Simulation summary

r²SCAN gives AlCdLiP2 in P-4m2 an atomic volume of 19.2 Å3/atom.